DFT results

| formula | symmetry | case | method | remark | result | lab value |
|---|---|---|---|---|---|---|
| C12H24MnN6O2S4 | P2_1/c | - | rVV10 | - | net spin moment 0.10 μB per atom | - |
| Sn3Ge3C2 | R3m | - | DFT-PBEsol | - | electronic density of states near the Fermi level (within about 0.2 eV) 0.315 states/eV per atom | - |
| In2Al5Sb6As | R3m | -4.5% biaxial strain in the (0001) plane | DFT-HSE06 | - | computed VBM–CBM gap 0.63 eV | - |
| PbLiSeF | P4/nmm | - | DFT-PBEsol | - | elastic modulus C13 39.13 GPa; elastic modulus C33 65.33 GPa; elastic modulus C44 26.15 GPa; Poisson's ratio (Voigt–Reuss–Hill average) 0.300; isotropic aggregate V_P 3.525 km/s; polycrystalline transverse sound velocity 1.885 km/s | - |
| HNiOCl | Cm | ferromagnetic alignment | DFT-r2SCAN | - | largest atomic spin magnetic moment 1.599 μ_B | - |
| Mg2ZrTaN4 | Imma | Imma ordered phase, 62% dissimilar pairs | DFT (LDA) | doubtful: it includes the strain energy of another functional's geometry | ΔH_f -1.79 eV/atom | - |
| Ir7Ge | Fm-3m | - | SevenNet-l3i5 (machine-learned potential) | - | wavenumber of the lowest-lying optical phonon at the Brillouin zone centre (negative if imaginary) -30.96 cm^-1 | - |
| Ga4Se3S | Pm | - | rVV10 | - | volume 24.8 Å3/atom | - |
| disodium peroxide (NaO) | Cmce | - | DFT-PBEsol | - | cell length a 6.014 Å; unit-cell parameter b 6.155 Å; c lattice constant 5.597 Å; mass density 2.500 g/cc; mean NN distance 1.929 Å | NaO (hexagonal, P-62m): density = 2.6 g/cm³ |
| CH7Ga3O | P-1 | - | rVV10 | - | mass density 2.337 g/cc; mean NN distance 1.506 Å; cell length a 6.465 Å; unit-cell parameter b 6.808 Å; c lattice constant 8.583 Å; average Ga-site bond length (first coordination sphere) 1.610 Å | - |
| LaPtSn2Si | I4mm | - | DFT-PBEsol | - | electronic density of states near the Fermi level (within about 0.2 eV) 0.305 states/eV per atom | - |
| BiSbO2Se | Cmmm | - | DFT-PBEsol | - | ΔH_f -0.99 eV/atom | - |
| AlIn3Ga4P6Sb2 | Pm | - | M08-HX | - | computed VBM–CBM gap 2.69 eV | - |
| Fe2P-type Pt2Ge | - | - | DFT-r2SCAN | - | elastic modulus C33 212.7 GPa; elastic modulus C44 73.68 GPa; Poisson's ratio (Voigt–Reuss–Hill average) 0.414; isotropic aggregate V_P 3.787 km/s; polycrystalline transverse sound velocity 1.447 km/s; Debye temperature from elastic wave velocities 196.1 K | - |
| Pt7Ni5 | Pmm2 | - | DFT-r2SCAN | - | electronic density of states near the Fermi level (within about 0.4 eV) 0.816 states/eV per atom; near-E_F spin polarization -38.67 %; largest atomic spin magnetic moment 1.079 μ_B | - |
| C9H7As3 | P-1 | - | PBE0 | - | computed VBM–CBM gap 1.84 eV | - |
| BaPbAl4S8 | P422 | +3% (100) biaxial strain | AM05 | - | computed VBM–CBM gap 2.99 eV | - |
| Ni5GeAs | P4/mmm | - | DFT-PBEsol | - | wavenumber of the lowest-lying optical phonon at the Brillouin zone centre (negative if imaginary) 143.0 cm^-1 | - |
| PdNi2 | P-3m1 | -0.75% (0001) biaxial strain | rSCAN | - | electronic density of states near the Fermi level (within about 0.2 eV) 1.250 states/eV per atom; Fermi-surface average of v_F 3.077 10⁵ m/s; near-E_F spin polarization -75.23 %; largest atomic spin magnetic moment 0.900 μ_B | - |
| WCr2PtC | P4/mmm | -0.5% (001) biaxial strain | SevenNet-l3i5 (machine-learned potential) | - | energy relative to the unstrained structure 0.979 meV per atom; half-trace of the in-plane stress tensor (compression negative) -2.518 GPa | - |
| Au2PdSn4 | R-3m | - | r2SCAN+SOC | - | ΔH_f -0.20 eV/atom | - |
| CeAgCd2 | Pm-3m | - | DFT-PBEsol | - | mass density 8.798 g/cc; mean NN distance 2.928 Å; cell length a 7.094 Å | - |
| Cu2HgSiSeTe3 | Cm | - | DFT-HSE06 | doubtful: it includes the strain energy of another functional's geometry | ΔH_f -0.27 eV/atom | - |
| KC2N2I | C2/m | uniaxially strained by +2% along [010] | mBEEF | doubtful: differences from other cells or methods may come from unequal k-meshes, smearings or other settings | energy relative to the unstrained structure 0.033 meV per atom | - |